According to HSE06, a neutral Sc vacancy (13-fold site) in YSc2Zn (P4mm) (32-atom cell) has a DOS within ~0.4 eV of EF of 0.978 states/eV per atom.

According to PBEsol, the neutral Pd vacancy (V_Pd) (site 2 of 5) in TiMnPd14 (P4/mmm, no. 123) (32-atom cell) has a DOS within ~0.4 eV of EF of 1.106 states/eV per atom, a spin polarization near EF of 0.37 %, a net spin magnetisation per cell of 9.314 μB and a largest atomic spin magnetic moment of 3.832 μB.

At the LDA level, HfZrTiSe6 (Cm, no. 8) shows a DOS within ~0.4 eV of EF of 0.243 states/eV per atom.

At the r2SCAN+SOC level, Ge substituting for Si (site 4 of 4) in Hf2PdNiSi4 (Pm) (1 in 16) shows a DOS within ~0.4 eV of EF of 0.443 states/eV per atom.

According to TPSS, ScRhNi4 (F-43m) has a DOS within ~0.4 eV of EF of 1.469 states/eV per atom, a spin polarization near EF of -31.41 % and a largest atomic spin magnetic moment of 0.448 μB.

According to r²SCAN, ordered Ge1.75Si1.25C (P1, no. 1) has a DOS within ~0.4 eV of EF of 0.131 states/eV per atom.

At the PBEsol level, Zr5Sc3Pb8 (Cm, no. 8) shows a DOS within ~0.4 eV of EF of 0.524 states/eV per atom and a ScPb–ZrPb mixing energy (Pnma endmembers as reference) of -2.822 meV atom⁻¹.

At the HSE06 level, the neutral Hf vacancy (V_Hf) (site 3 of 3) in Hf3Ta4NbC8 (Cm, no. 8) (48-atom cell) shows a DOS within ~0.4 eV of EF of 0.204 states/eV per atom.

At the HSE06 level, a Mo dopant on a Zr site (Mo_Zr) (site 1 of 4) in HfZr4TiN6 (P3m1, no. 156) (1 in 16) shows a DOS within ~0.4 eV of EF of 0.278 states/eV per atom.

At the SOGGA11 level, a Cd dopant on a Ga site (Cd_Ga) (site 1 of 3) in Y2AuZn3Ga4 (C222, no. 21) (1 in 12) shows a DOS within ~0.4 eV of EF of 0.323 states/eV per atom.

According to HSE06, a neutral interstitial N atom (N_i) in MgAu6Zn5 (C2/m, no. 12) (24-atom cell) has a DOS within ~0.4 eV of EF of 0.208 states/eV per atom.

At the HISS level, an Ag dopant on a Rh site (Ag_Rh) (next to 6 Sc and 2 Zr) in Sc5ZrRh6 (C2/m, no. 12) (1 in 18) shows a DOS within ~0.4 eV of EF of 0.357 states/eV per atom.

At the HSE06 level, the neutral Sc vacancy (V_Sc) in Sc2HfS4 (Cmmm, no. 65) (28-atom cell) shows a DOS within ~0.4 eV of EF of 0.277 states/eV per atom.

At the HSE06 level, CaPt5Sb (P-1) shows a DOS within ~0.4 eV of EF of 0.477 states/eV per atom.

At the HSE06 level, a neutral Al vacancy (8-fold site) in Y3Ru2Al9 (Immm) (28-atom cell) (remark: doubtful: the average over energy may be far from the value at the Fermi level itself, and can even change the other way) shows a DOS within ~0.4 eV of EF of 0.404 states/eV per atom.

At the HSE06 level, In substituting for Mo in MoN (P3m1) (1 in 18) shows a DOS within ~0.4 eV of EF of 0.424 states/eV per atom.

According to PBEsol, the neutral Sn vacancy (V_Sn) (site 3 of 5) in ScZr4Ni5Sn5 (R3m, no. 160) (45-atom cell) (remark: doubtful: the average over energy may be far from the value at the Fermi level itself, and can even change the other way) has a DOS within ~0.4 eV of EF of 0.469 states/eV per atom.

At the PBEsol level, Sc2PdPt8Bi (I4/mmm, no. 139) (far pair) shows a DOS within ~0.4 eV of EF of 0.509 states/eV per atom and a defect–defect interaction energy (negative if attractive) of -0.024 eV.

At the LDA level, a neutral interstitial Li atom (Li_i) in TiBiAl2O6 (R3, no. 146) (40-atom cell) (remark: doubtful: the run may have ended in a false, metastable or unconverged electronic or spin state) shows a DOS within ~0.4 eV of EF of 0.434 states/eV per atom, a spin polarization near EF of 60.01 %, a net spin magnetisation per cell of 3.798 μB and a largest atomic spin magnetic moment of 1.020 μB.

At the TASK level, a Sc dopant on an In site (Sc_In) in rock-salt InSe (12.5% Sc) (remark: doubtful: the k-mesh, or the interpolation on it, may be too coarse) shows a DOS within ~0.4 eV of EF of 0.356 states/eV per atom.

According to HSE06, a Co dopant on a Fe site (Co_Fe) in V6FeIr (Pm-3, no. 200) (1 in 4) has a DOS within ~0.4 eV of EF of 0.447 states/eV per atom.

At the r²SCAN level, the neutral Si vacancy (V_Si) (site 3 of 3) in Y2Co4Si3P (P4mm, no. 99) (40-atom cell) shows a DOS within ~0.4 eV of EF of 0.531 states/eV per atom, a net spin magnetisation per cell of 4.931 μB and a largest atomic spin magnetic moment of 0.670 μB.

At the HSE06 level, a Ga dopant on a Ge site (Ga_Ge) (site 1 of 3) in Sr2PdNi3Ge4 (C222, no. 21) (1 in 12) shows a DOS within ~0.4 eV of EF of 0.428 states/eV per atom.

At the HSE06 level, PtNiCu2 (I4/mmm, no. 139) (remark: doubtful: the cells may be in different spin or electronic states, so their differences needn't come from the stated change) shows a DOS within ~0.4 eV of EF of 0.496 states/eV per atom.

According to r²SCAN, Ba4ScBi3O12 (Im-3m, no. 229) has a DOS within ~0.4 eV of EF of 0.148 states/eV per atom.

At the PBEsol level, In substituting for Fe in L12 Fe3Pt (Pm-3m) (1 in 24) shows a DOS within ~0.4 eV of EF of 1.168 states/eV per atom, a spin polarization near EF of -25.47 % and a largest atomic spin magnetic moment of 2.736 μB.

At the LDA level, a Cu dopant on an Al site (Cu_Al) in Ni5Al2Ge (C2/m, no. 12) (1 in 8) (remark: doubtful: the average over energy may be far from the value at the Fermi level itself, and can even change the other way) shows a DOS within ~0.4 eV of EF of 0.619 states/eV per atom.

At the PBEsol level, Sc6Ru5Fe (C2/m) shows a DOS within ~0.4 eV of EF of 0.943 states/eV per atom, a spin polarization near EF of -31.03 % and a largest atomic spin magnetic moment of 1.907 μB.

At the LDA level, a Ba dopant on a Sr site (Ba_Sr) in SrPdSn3 (I4mm, no. 107) (1 in 5) shows a DOS within ~0.4 eV of EF of 0.337 states/eV per atom.

At the PBEsol level, Cd substituting for Ag (8-fold site) in La4Ag3Cu (P4/mmm) (1 in 12) shows a DOS within ~0.4 eV of EF of 1.059 states/eV per atom.

According to LDA, a Sn dopant on an As site (Sn_As) in Cu3AsS4 (P-43m, no. 215) (1 in 4) has a DOS within ~0.4 eV of EF of 0.421 states/eV per atom.

At the r²SCAN level, neutral antisite Ti on the Al sublattice (Ti_Al) in TiRh2Al (I4/mmm, no. 139) (32-atom cell) shows a DOS within ~0.4 eV of EF of 0.531 states/eV per atom.